With HSE06 on r2SCAN+rVV10 geometries, we obtain for (Al, Ta) co-doped rutile TiO2 with 1 Al and 1 Ta on Ti sites in 8 formula units (lowest-energy configuration found, (001) film under -2% biaxial strain, space group Cm) (remark: not checked against measurements) a calculated electronic band gap of 3.6 eV.
Calculations on Sm-doped tetragonal (P42/nmc) ZrO2 with Sm on 12.5% of cation sites and compensating vacancies on 3.12% of O sites (no applied stress, one SQS realization with cell contents Zr28Sm4O62) with DFT-HSE06 (remark: not checked against measurements; the tetragonal cell is distorted, and is tetragonal only on average; 4f levels left out) yield a calculated electronic band gap (counting any defect levels) of 5.5 eV.
Calculations on a coherent, periodic multilayer of rock-salt-type SrO and BaO with layers parallel to (110) (P4mm symmetry, alternating blocks of 1 and 1 cation planes, mechanically free) with HSE06 on r2SCAN+rVV10 geometries (remark: not checked against measurements) yield a calculated electronic band gap of 3.6 eV.
With HSE06 on r2SCAN+rVV10 geometries, we obtain for tetragonal (P42/nmc) Hf0.5Zr0.5O2 co-doped with 6.25 at.% In and 6.25 at.% Ta (cation basis) (no applied stress, one SQS realization with cell contents Hf14Zr14In2Ta2O64) (remark: not checked against measurements) a calculated electronic band gap (counting any defect levels) of 5.5 eV.
With HSE06 on r2SCAN+rVV10 geometries, we obtain for α-PbO2-type TiO2 with 1 Mg for Ti and 2 Sb for Ti in 8 formula units (lowest arrangement found, stress-free, space group C2) (remark: not checked against measurements; the α-PbO2-type cell's phonons weren't tested) a calculated electronic band gap of 4.0 eV.
Calculations on Pca2_1 Hf0.5Zr0.5O2:(Ga,Sc) with 6.25% Ga and 6.25% Sc on the cation sublattice and 3.12% charge-compensating V_O on the O sublattice (cell relaxed to zero stress, single Hf14Zr14Ga2Sc2O62 SQS, all units switched together via the tetragonal structure) with HSE06 on r2SCAN+rVV10 geometries (remark: a more distorted form of the stress-free polar phase is lower; includes an atom's hop to another site) yield a calculated electronic band gap (at the transition state) of 5.3 eV.
Calculations on monoclinic P21/c ZrO2 co-doped with La (6.25%) and Nb (6.25%) on the cation sublattice (epitaxially strained to the (001) plane of the polar phase at 0% biaxial strain, in its own lowest-energy orientation, single Zr28La2Nb2O64 SQS) with DFT-PBEsol (remark: not checked against measurements) yield a calculated electronic band gap (counting any defect levels) of 3.1 eV.
With DFT-r2SCAN, we obtain for polar orthorhombic (Pca21) Hf0.5Zr0.5O2 with Ti on 9.38% of the cation sites (stress-free, one quasi-random Zr15Hf14Ti3O64 cell) (remark: not checked against measurements) a calculated electronic band gap (counting any defect levels) of 3.5 eV.
With HSE06 on r2SCAN+rVV10 geometries, we obtain for polar orthorhombic (Pca21) ZrO2 with Gd on 6.25% of the cation sites and compensating vacancies on 1.56% of the O sites (clamped to the polar phase's (001) plane at +3% biaxial strain, in its own lowest orientation, one quasi-random Zr30Gd2O63 cell) (remark: not checked against measurements; 4f levels left out) a calculated electronic band gap (counting any defect levels) of 5.0 eV.
Calculations on a van der Waals stack of two oppositely oriented PtS2 monolayers in the AbC AcB arrangement (-4% in-plane biaxial strain, sites labeled bottom to top, uppercase for anions and lowercase for cations) with r2SCAN+rVV10 (remark: not checked against measurements) yield a calculated electronic band gap of 1.4 eV.
Calculations on wurtzite Zn0.67Mg0.33O alloyed with Be at 16.7% of the cation sites (σ = 0, Zn24Mg16Be8O48 SQS (one configuration), lowest path found for P reversal of 48 f.u., no constraint on the path) with HSE06 on r2SCAN+rVV10 geometries yield a calculated electronic band gap (at the transition state) of 3.9 eV.
Calculations on ZrO2 in the polar orthorhombic Pca2_1 phase ((101)-oriented film, +3% biaxial strain) with HSE06 on r2SCAN+rVV10 geometries (remark: not checked against measurements) yield a calculated electronic band gap of 5.4 eV.
With HSE06 on r2SCAN+rVV10 geometries, we obtain for polar orthorhombic (Pca21) ZrO2 with Gd on 6.25% of the cation sites and Nb on 6.25% of the cation sites (cell relaxed to zero stress, single Zr28Gd2Nb2O64 SQS, all units switched together via the tetragonal structure) (remark: 4f levels left out) a calculated electronic band gap (at the transition state) of 4.8 eV.
Calculations on wurtzite Al0.75Sc0.25N with O on 6.25% of the anion sites and compensating vacancies on 2.08% of the cation sites ((0001) film at -1% biaxial strain, one quasi-random Al35Sc12N45O3 cell) with HSE06 on r2SCAN+rVV10 geometries (remark: this method missed its lab check) yield a calculated electronic band gap (counting any defect levels) of 4.7 eV.
With rev-vdW-DF2, we obtain for a parallel bilayer of BN in Ab Bc stacking (at +1% biaxial strain, sites lettered from the bottom, anions in capitals) (remark: not checked against measurements) a calculated electronic band gap of 4.4 eV.
With DFT-PBEsol, we obtain for layered hexagonal AlN with Si donors on 12.5% of the cation sublattice and compensating metal-site vacancies on 4.17% of it, flat layers imposed (no applied stress, one SQS realization with cell contents Al40Si6N48) (remark: the same calculation in HSE06 missed its lab check) a calculated electronic band gap (counting any defect levels) of 3.1 eV.
Calculations on wurtzite-type GaN with magnesium substituted on 12.5% and titanium on 12.5% of the cation sites (σ = 0, Ga36Mg6Ti6N48 SQS (one configuration), lowest path found for P reversal of 48 f.u., no constraint on the path) with HSE06 on r2SCAN+rVV10 geometries yield a calculated electronic band gap (at the transition state) of 2.9 eV.
With HSE06 on r2SCAN+rVV10 geometries, we obtain for polar orthorhombic (Pca21) Hf0.5Zr0.5O2 with Si on 3.12% of the cation sites (stress-free, one SQS (Zr16Hf15SiO64), homogeneous switching, polar layers become spacers and spacers become polar) (remark: another path to the same state is lower) a calculated electronic band gap (at the transition state) of 6.0 eV.
With DFT-PBEsol, we obtain for perovskite CaTiO3 with 1 Ga for Ti and 1 interstitial H in 8 formula units (lowest arrangement found, stress-free, space group P1) (remark: not checked against measurements) a calculated electronic band gap of 2.5 eV.
With r2SCAN+rVV10, we obtain for Te-doped tetragonal HfO2 (P42/nmc) with 3.12% of the cation sites substituted (no applied stress, one SQS realization with cell contents Hf31TeO64) (remark: not checked against measurements; the tetragonal cell is distorted, and is tetragonal only on average; the atoms moved further after the cell was relaxed, which leaves some stress) a calculated electronic band gap (counting any defect levels) of 4.3 eV.
Calculations on rocksalt-structured Al0.67Sc0.33N with 2.08% of its cation sites taken by Mg and 2.08% by Ti (no applied stress, one SQS realization with cell contents Al30Sc16TiMgN48) with r2SCAN+rVV10 (remark: the same calculation in HSE06 missed its lab check) yield a calculated electronic band gap (counting any defect levels) of 1.4 eV.
Calculations on Pca2₁ HfO2 with 6.25% Nb on cation sites and 3.12% N on anion sites (stress-free, one SQS (Hf30Nb2O62N2), homogeneous switching, polar layers become spacers and spacers become polar) with HSE06 on r2SCAN+rVV10 geometries yield a calculated electronic band gap (at the transition state) of 4.9 eV.
Calculations on wurtzite Al0.67Sc0.33N alloyed with B at 8.33% of the cation sites ((0001) film, biaxial strain ε = 0%, one Al28Sc16B4N48 quasirandom cell, lowest-lying unconstrained +P to −P path found, 48 f.u.) with HSE06 on r2SCAN+rVV10 geometries yield a calculated electronic band gap (at the transition state) of 3.7 eV.
With DFT (LDA), we obtain for an antiparallel bilayer of CdI2-type ZnCl2 on H-MoTe2 in AbA BaC stacking (stacking notation starts at the bottom, capitals mark anions, common in-plane lattice imposed on the layers) (remark: not checked against measurements) a calculated electronic band gap of 1.3 eV.